rev-vdW-DF2//r²SCAN+rVV10 predicts that tetrakis(dimethylamido)hafnium adsorbed on a full inhibitor layer of imidazole (bound by imidazole + OH* → C3H3N2* + H2O; 3.3 per nm²), less one molecule per cell, on amorphous HfO2 with 6.7 OH per nm² (1.19 nm² cell) (remark: not checked against measurements; a better pose may have been missed; one patch of a glass that a learned potential made) has an energy change on adsorption of the intact molecule (negative if bound) of -1.06 eV.
rev-vdW-DF2//r²SCAN+rVV10 gives bis(ethylcyclopentadienyl)ruthenium adsorbed on a full inhibitor layer of pyridine (bound by pyridine → C5H4N* + H*; 2.0 per nm²) on a-MoO<sub>3</sub> with 4.1 OH/nm² (Mo native oxide model) (1.46 nm² of surface per supercell) (remark: not checked against measurements; a structure isn't fully relaxed; one patch of a glass that a learned potential made) an energy change on adsorption of the intact molecule (negative if bound) of -0.97 eV.
rev-vdW-DF2//r²SCAN+rVV10 gives MoCl5 adsorbed on a full inhibitor layer of phenylphosphonic acid (bound by PhPO3H2 → PC6H6O3* + ½ H2; 4.5 per nm²), less one molecule per cell, on bare (100) face of TiN (1.78 nm² of surface per supercell) (remark: not checked against measurements; the adsorbed precursor is ionized, so this holds only at about one per cell) an energy change on adsorption of the intact molecule (negative if bound) of -1.66 eV.
r²SCAN+rVV10 predicts that H2O adsorbed on a full inhibitor layer of C6H6 (bound by C6H6 → C6H5* + ½ H2; 2.7 per nm²) on clean tungsten (110) surface (1.48 nm² of surface per supercell) (remark: this method missed its lab check on layers' densities and losses; includes a rearrangement of the surface) has an energy change on adsorption of the intact molecule (negative if bound) of -0.39 eV.
optB88-vdW//r²SCAN+rVV10 predicts that tricarbonyl(trimethylenemethane)ruthenium adsorbed on a full inhibitor layer of FC6H4NH2 (bound by FC6H4NH2 → C6H5NF* + ½ H2; 2.5 per nm²) on clean ruthenium (0001) surface (1.57 nm² of surface per supercell) (remark: not checked against measurements) has an energy change on adsorption of the intact molecule (negative if bound) of -0.79 eV.
r²SCAN+rVV10 predicts that H2 adsorbed on hydroxylated monoclinic ZrO2(-111), with 4.5 bridging OH per nm², carrying the product of O-H* + Ru(EtCp)(dmpd) → O-Ru(EtCp)* + Hdmpd (1.33 nm² cell) (remark: not checked against measurements; includes a rearrangement of the surface) has an energy change on adsorption of the intact molecule (negative if bound) of -0.06 eV.
rev-vdW-DF2//r²SCAN+rVV10 predicts that bis(ethylcyclopentadienyl)ruthenium adsorbed on a full inhibitor layer of aniline (bound by aniline + OH* → C6H6N* + H2O; 3.8 per nm²), less one molecule per cell, on disordered RuO2 layer on Ru(0001), with 3.8 OH per nm² (a model of ruthenium's native oxide) (1.57 nm² cell) (remark: not checked against measurements; its electronic state is in doubt; one patch of a glass that a learned potential made) has an energy change on adsorption of the intact molecule (negative if bound) of -1.12 eV.
r²SCAN+rVV10 gives bis(ethylcyclopentadienyl)ruthenium adsorbed on a full inhibitor layer of (dimethylamino)trimethylsilane (bound by SiMe3(NMe2) + H* → SiC3H9* + C2H7N; 2.8 per nm²), less one molecule per cell, on wurtzite ZnO(0001) surface hydroxylated with 5.6 OH/nm² at bridging sites (1.44 nm² of surface per supercell) (remark: not checked against measurements; the polar slab has an unscreened field) an energy change on adsorption of the intact molecule (negative if bound) of -1.04 eV.
rev-vdW-DF2//r²SCAN+rVV10 gives (cyclopentadienyl)tris(dimethylamido)hafnium adsorbed on (101) surface of α-cristobalite SiO<sub>2</sub> with 4.9 Si–H bonds per nm² (1.63 nm² of surface per supercell) (remark: not checked against measurements) an energy change on adsorption of the intact molecule (negative if bound) of -0.56 eV.
HSE06-D3(BJ)//r²SCAN+rVV10 gives Mo(C6H6)2 adsorbed on a full inhibitor layer of acetylacetone (enol) (bound by Hacac + NH2* → C5H7O2* + NH3; 3.4 per nm²), less one molecule per cell, on amorphous Si<sub>3</sub>N<sub>4</sub> with 4.3 NH<sub>2</sub> and 4.3 NH per 100 Å² of surface (1.16 nm² of surface per supercell) (remark: not checked against measurements; a structure isn't fully relaxed; one patch of a glass that a learned potential made; the slab has a lower form) an energy change on adsorption of the intact molecule (negative if bound) of -0.72 eV.
optB88-vdW//r²SCAN+rVV10 gives MoCl5 adsorbed on a full inhibitor layer of (dimethylamino)trimethylsilane (bound by SiMe3(NMe2) → SiC5H14N* + ½ H2; 2.0 per nm²), less one molecule per cell, on clean copper (100) surface (1.01 nm² of surface per supercell) (remark: not checked against measurements) an energy change on adsorption of the intact molecule (negative if bound) of -3.61 eV.
ωB97M-V//r²SCAN+rVV10 gives methoxo(methyl)bis(methylcyclopentadienyl)hafnium adsorbed on (0001) face of 4H-SiC with a single hydrogen atom on every outermost silicon (0.98 nm² of surface per supercell) (remark: not checked against measurements; on the hexagonally stacked one of this polytype's two terraces) an energy change on adsorption of the intact molecule (negative if bound) of -0.78 eV.
rev-vdW-DF2//r²SCAN+rVV10 predicts that aniline adsorbed on H-passivated Ge(100)-2×1 with each dimer atom bonded to one H (1.28 nm² of surface per supercell) (remark: not checked against measurements) has an energy change on adsorption of the intact molecule (negative if bound) of -0.36 eV.
optB88-vdW//r²SCAN+rVV10 predicts that H2 adsorbed on wurtzite CoO(0001) with 5.7 bridging OH per nm² (a model of cobalt's native oxide), carrying the product of Mo(CO)6 → Mo(CO)5* + CO (1.40 nm² cell) (remark: not checked against measurements; this method nearly closes the oxide's gap) has an energy change on adsorption of the intact molecule (negative if bound) of -0.11 eV.
optB88-vdW//r²SCAN+rVV10 gives Si(NCO)4 adsorbed on a full inhibitor layer of butanethiol (bound by BuSH → C4H9S* + ½ H2; 5.9 per nm²) on clean molybdenum (110) surface (1.54 nm² of surface per supercell) (remark: not checked against measurements; its electronic state is in doubt) an energy change on adsorption of the intact molecule (negative if bound) of -0.61 eV.
r²SCAN+rVV10 predicts that HfCl4 adsorbed on a full inhibitor layer of aniline (bound by aniline → aniline*; 0.9 per nm²) on Al<sub>2</sub>O<sub>3</sub> (amorphous, 7.2 surface F per nm²) (1.11 nm² of surface per supercell) (remark: not checked against measurements; one patch of a glass that a learned potential made; the slab has a lower form) has an energy change on adsorption of the intact molecule (negative if bound) of -1.44 eV.
optB88-vdW//r²SCAN+rVV10 predicts that MoOCl4 adsorbed on H/Si(110) (1 H on each first-layer Si) (1.25 nm² of surface per supercell) (remark: not checked against measurements; an electron probably moves on adsorption) has an energy change on adsorption of the intact molecule (negative if bound) of -0.78 eV.
optB88-vdW//r²SCAN+rVV10 predicts that bis(acetylacetonato)dicarbonylruthenium adsorbed on clean cobalt (0001) surface (1.47 nm² of surface per supercell) (remark: not checked against measurements; crowded by its periodic images; the adsorbed molecule has a nearly broken bond) has an energy change on adsorption of the intact molecule (negative if bound) of -1.70 eV.
r²SCAN+rVV10 gives MoO2Cl2 adsorbed on a full inhibitor layer of aniline (bound by aniline → C6H6N* + ½ H2; 3.9 per nm²) on distorted cubic TaN(100), bare (1.54 nm² of surface per supercell) (remark: not checked against measurements; its electronic state is in doubt; the adsorbed precursor is ionized, so this holds only at about one per cell; the ideal slab's distortion is peculiar to this cell) an energy change on adsorption of the intact molecule (negative if bound) of -1.49 eV.
RPBE//r²SCAN+rVV10 gives aniline adsorbed on adsorbate-free (111) surface of CoSi<sub>2</sub> whose outermost trilayer is Si-Co-Si (1.10 nm² of surface per supercell) (remark: not checked against measurements) an energy change on adsorption of the intact molecule (negative if bound) of -0.05 eV.
r²SCAN+rVV10 gives tricarbonyl(trimethylenemethane)ruthenium adsorbed on a full inhibitor layer of (dimethylamino)trimethylsilane (bound by SiMe3(NMe2) → SiC5H14N* + ½ H2; 2.0 per nm²), less one molecule per cell, on clean rhodium (111) surface (0.99 nm² of surface per supercell) (remark: not checked against measurements; crowded by its periodic images; r2SCAN+rVV10's magnetism here may be an artefact; the inhibitors move aside, over an unknown barrier) an energy change on adsorption of the intact molecule (negative if bound) of -3.48 eV.
HSE06-D3(BJ)//r²SCAN+rVV10 predicts that H2 adsorbed on a-WO<sub>3</sub>:OH (4.1 nm⁻², W native-oxide model) after MoO<sub>2</sub>Br<sub>2</sub> chemisorption, O-H* + MoO<sub>2</sub>Br<sub>2</sub> → O-MoO<sub>2</sub>Br* + HBr (1.46 nm² of surface per supercell) (remark: not checked against measurements; one patch of a glass that a learned potential made) has an energy change on adsorption of the intact molecule (negative if bound) of -0.15 eV.
r²SCAN+rVV10 gives bis(ethylcyclopentadienyl)ruthenium adsorbed on a full inhibitor layer of butanethiol (bound by BuSH → C4H9S* + ½ H2; 6.5 per nm²) on bare (110) face of NiAl (0.92 nm² of surface per supercell) (remark: not checked against measurements; crowded by its periodic images) an energy change on adsorption of the intact molecule (negative if bound) of -0.64 eV.
rev-vdW-DF2//r²SCAN+rVV10 predicts that MoCl5 adsorbed on a full inhibitor layer of aniline (bound by aniline → aniline*; 1.3 per nm²), less one molecule per cell, on bare Ir(111) (1.59 nm² cell) (remark: not checked against measurements) has an energy change on adsorption of the intact molecule (negative if bound) of -3.68 eV.